With DD-PBE0 on HSE06 geometries, we obtain for an Al dopant on a B site neighboring an Al dopant on a B site (Al_B–Al_B) in hexagonal BN (at the measured lattice, charge +1, spin 1/2, about C2 symmetry, nucleus: B with 3 N at 1.43 to 1.45 Å, 3.7 Å from the atom with the most spin, mean of 2 alike) an isotropic ¹¹B hyperfine coupling a of 0.76 MHz, an axial ¹¹B hyperfine coupling b (A∥ = a + 2b) of 0.71 MHz, a quadrupole coupling eQVzz/h of ¹¹B of 3.77 MHz and a net spin on the atom (in its Voronoi cell) of 0.001 electrons.